{"formula": "LaNiCu2", "sg": "P-1", "case": "(110) surface, 12.1 Å film", "xc": "HSEsol", "computed bandgap [eV]": 0.0}
{"formula": "ZrPdGe", "sg": "No. 11", "xc": "PET-OMAD-S (machine-learned potential)", "volume per atom [Å^3/atom]": 17}
{"formula": "half-Heusler ScPtSn", "xc": "WC", "electronic density of states near the Fermi level (within about 0.2 eV) [states/eV per atom]": 0.907, "⟨vF⟩ [10⁵ m/s]": 3.488}
{"formula": "YScIr", "sg": "P-62m", "case": "(10-10) surface, 18.3 Å film", "xc": "LDA", "electronic density of states near the Fermi level (within about 0.2 eV) [states/eV per atom]": 1.120}
{"formula": "(11-20) TiCo2Al2 surface", "sg": "No. 160", "case": "4.1 Å film", "xc": "EAM (force field)", "remark": "doubtful: the cells may differ in a second way, such as a distortion that only some of them made, so their differences needn't come from the stated change", "γ_surf [J/m2]": 1.6}
{"formula": "(001) Ag2TlAsS4 surface", "sg": "No. 23", "case": "12.1 Å film", "xc": "WC", "computed bandgap [eV]": 1.1}
{"formula": "(0001) Sr3MnN3 surface", "sg": "No. 176", "case": "10.4 Å film", "xc": "MACE-MPA-0 (machine-learned potential)", "γ_surf [J/m2]": 0.5}
{"formula": "Hf2Pd9Sn", "sg": "No. 123", "case": "point defect Ta_Hf, 1 in 4", "xc": "r2SCAN+SOC", "electronic density of states near the Fermi level (within about 0.4 eV) [states/eV per atom]": 0.288}
{"formula": "TiMnCo4", "sg": "No. 216", "xc": "PBEsol", "a [angstrom]": 6.540}
{"formula": "Ir5Ge7", "sg": "I4mm", "case": "Fe substituting for Ir (5-fold site), 1 in 15", "xc": "r²SCAN", "electronic density of states near the Fermi level (within about 0.4 eV) [states/eV per atom]": 0.401}
{"formula": "(110) Ti3AlO surface", "sg": "No. 63", "case": "5.8 Å film", "xc": "r²SCAN", "electronic density of states near the Fermi level (within about 0.2 eV) [states/eV per atom]": 0.964}
{"formula": "PbAt2", "sg": "No. 166", "case": "nanosheet, 2 layers", "xc": "HSE06", "ionization potential [eV]": 6.2}
{"formula": "RbKAuSb", "sg": "No. 11", "case": "point defect Ca_Rb, 1 in 8", "xc": "PBEsol", "computed maximum gap around the Fermi energy [eV]": 0.593, "computed energy of the lowest unoccupied state relative to the highest occupied state [eV]": 0.000}
{"formula": "Ti5Ge2Si", "sg": "Fmmm", "case": "neutral Si-on-Ti antisite (11-fold site), 32-atom cell", "xc": "r²SCAN", "average outward relaxation of the first-neighbor shell around the defect [angstrom]": 0.003, "maximum host-atom displacement [angstrom]": 0.195}
{"formula": "La2Rh2Pd", "sg": "P4/mbm", "case": "(101) surface, 12.0 Å film", "xc": "HSE06", "computed bandgap [eV]": 0.0}
{"formula": "(100) Al3PAs2 surface", "sg": "No. 36", "case": "11.9 Å film", "xc": "TPSS", "conduction band minimum below the vacuum level [eV]": 3.8}
{"formula": "Au5Zn2", "sg": "C2/c", "case": "(110) surface, 9.1 Å film", "xc": "r²SCAN", "mean nearest-neighbour distance [angstrom]": 2.620, "film thickness measured between the outermost atomic centers [angstrom]": 7.595, "minimum interatomic distance [angstrom]": 2.562}
{"formula": "TaSiTe", "sg": "No. 129", "case": "neutral point defect Si_Ta, 24-atom cell, from the pure elements", "xc": "r2SCAN+rVV10", "E_f [eV]": 3.2}
{"formula": "ZrMnPt2", "sg": "I4/mmm", "case": "(100) surface, 8.0 Å film", "xc": "LDA", "magnetization M [μB per atom]": 1.0}
{"formula": "Ag4Cu", "sg": "No. 129", "xc": "r2SCAN+D3(BJ)", "electronic density of states near the Fermi level (within about 0.2 eV) [states/eV per atom]": 0.269}
{"formula": "Ba3Hf2InO9", "sg": "No. 164", "xc": "r²SCAN", "a [angstrom]": 5.940, "c-axis lattice parameter [angstrom]": 7.292}
{"formula": "Ca2Pd3Au", "sg": "R-3m", "case": "neutral Ca vacancy, 24-atom cell", "xc": "r²SCAN", "electronic density of states near the Fermi level (within about 0.4 eV) [states/eV per atom]": 0.401}
{"formula": "PdCd", "sg": "P4/mmm", "xc": "mBEEF", "remark": "doubtful: it includes the strain energy of another functional's geometry", "formation energy from the elements [eV atom⁻¹]": -0.4}
{"formula": "BeO", "sg": "No. 136", "case": "point defect Ru_Be, 1 in 16", "experiment": "undoped BeO (P63mc): band gap = 10.5 eV (300 K, average over anisotropy)", "xc": "DD-RSH-CAM", "computed maximum gap around the Fermi energy [eV]": 5.234, "computed energy of the lowest unoccupied state relative to the highest occupied state [eV]": 5.234, "total spin moment per cell [μB]": 2, "maximum local spin moment [μB]": 1.634}
{"formula": "Sr2PtNiO6", "sg": "No. 148", "xc": "HSE06", "computed maximum gap around the Fermi energy [eV]": 0.758, "computed energy of the lowest unoccupied state relative to the highest occupied state [eV]": 0.758}
{"formula": "filled skutterudite EuFe4Sb12", "case": "neutral point defect O_i, 34-atom cell", "xc": "PBEsol", "remark": "not the ground state", "maximum host-atom displacement [angstrom]": 0.303}
{"formula": "(11-20) SrYPt2P2 surface", "sg": "No. 164", "case": "8.2 Å film", "xc": "HISS", "remark": "doubtful: it includes the strain energy of another functional's geometry", "γ_surf [J/m2]": 1.3}
{"formula": "Al2PAs", "sg": "No. 156", "case": "neutral point defect Vac_As (site 4 of 4), 64-atom cell, from the pure elements", "xc": "PET-OMat-S (machine-learned potential)", "E_f [eV]": 3.6}
{"formula": "Hf3Ni4Si4", "sg": "No. 71", "case": "point defect Zr_Hf (6-fold site), 1 in 9", "xc": "HISS", "electronic density of states near the Fermi level (within about 0.4 eV) [states/eV per atom]": 0.227}
{"formula": "Pt3Pd2", "case": "film, in (110) orientation,, about 8 Å thick ({100} on the underlying cubic axes), with Au for the outermost Pd", "xc": "r²SCAN", "electronic density of states near the Fermi level (within about 0.2 eV) [states/eV per atom]": 1.380}
{"formula": "Mg6AuBi2", "sg": "P-62m", "case": "neutral Mg-on-Bi antisite, 27-atom cell", "xc": "r²SCAN", "average outward relaxation of the first-neighbor shell around the defect [angstrom]": 0.011, "maximum host-atom displacement [angstrom]": 0.123}
{"formula": "Y2ScIn3Se6", "sg": "C2/m", "case": "(010) surface, 6.0 Å film", "xc": "HISS", "computed bandgap [eV]": 1.1}